Simulation summary

Formula & Space group & Case & Method & Lattice constant a [Å] & Mean distance from the doped site to its 4 nearest neighbours [Å] & Change in volume per atom [%] \\
\hline
zinc-blende MnN & F4̄3m, No. 216 & sulfur-on-nitrogen substitution, 1 in 16 & PBEsol & 4.256 & 2.182 & 3.614 \\